First-principles data

Compound & Method & Remark & Result \\
\hline
IrF6 adsorbate on the Al/Ir-terminated IrAl(110) facet & rev-vdW-DF2 & the surface itself rearranges; some starts fell apart, so it may be short-lived & shortest Ir-Ir bond length at the adsorbate/surface interface 2.84 Å; minimum adsorbate–surface Ir–Al distance 2.99 Å; minimum adsorbate–surface F–Al distance 1.80 Å; minimum adsorbate–surface F–Ir distance 2.31 Å; r_max(Ir–F), adsorbate-internal bonds 2.24 Å \\
Ir(111) with adsorbed IrH(PF3)3 & rev-vdW-DF2 & - & shortest Ir-Ir bond length at the adsorbate/surface interface 2.62 Å; minimum adsorbate–surface P–Ir distance 2.51 Å; minimum adsorbate–surface H–Ir distance 1.71 Å; r_max(Ir–P), adsorbate-internal bonds 2.35 Å; r_max(F–P), adsorbate-internal bonds 1.64 Å; intra-adsorbate Ir–H bond length 1.95 Å \\